First-principles data

According to HSE (33% exact exchange) defect energies in mass action, a crystal of GaSb with zinc doping of 10^20 per cm³, thermally annealed at 400 °C following 700 °C growth at anion share 0.75 under hydrogen at 10^−1 bar (remark: in holes, at the solubility limit) has a common logarithm of the doping limit per cubic centimetre of 20.53.